First-principles data

At the r2SCAN meta-GGA level, the (101) surface of Mn2CuGa in I4/mmm shows a vacuum work function of 3.93 eV.